DFT results

an isolated pair of neutral N and Ni atoms, lowest electronic state found, relative to the separate atoms by scalar-relativistic MP2 (remark: not checked against measurements) -> pair interaction energy at an interatomic distance of 0.9 Å 32.45 eV, pair interaction energy at an interatomic distance of 1 Å 17.31 eV, pair interaction energy at an interatomic distance of 1.1 Å 8.034 eV
adlayer of Me-amd on Al-terminated RuAl(100), 1.07 nm² cell, Me-amd: N,N'-dimethylacetamidinate by r²SCAN+rVV10//rev-vdW-DF2 (remark: not checked against measurements) -> Ē_f per adsorbate (θ = 0.9 nm⁻², zero of energy: CH4(g), NH3(g), H2(g)) 2.67 eV, Ē_f per adsorbate (θ = 1.9 nm⁻², zero of energy: CH4(g), NH3(g), H2(g)) 2.64 eV, Ē_f per adsorbate (θ = 2.8 nm⁻², zero of energy: CH4(g), NH3(g), H2(g)) 2.69 eV, Ē_f per adsorbate (θ = 3.7 nm⁻², zero of energy: CH4(g), NH3(g), H2(g)) 2.93 eV
gaseous SiCl2(OH2), name: aquadichlorosilicon by binary-encounter-Bethe (BEB) theory on Hartree-Fock orbitals with an ωB97M-V threshold (remark: not checked against measurements) -> σ_ion (total, electron impact, 70 eV) 11.6 Å², σ_ion (total, electron impact, 100 eV) 11.2 Å², σ_ion (total, electron impact, 200 eV) 8.65 Å², σ_ion (total, electron impact, 500 eV) 4.99 Å², σ_ion (total, electron impact, 1000 eV) 3.00 Å²
V_O–2H complex near the interface of a-Al2O3 on a-InGa3Zn2O8, 5.2 Å into the amorphous Al2O3 from interface 1 by hybrid DFT (HSE06) (remark: one site in one model; this method missed its lab check) -> isotropic H-1 hyperfine coupling constant of the atom with the largest spin density, charge state +1 1214.2 MHz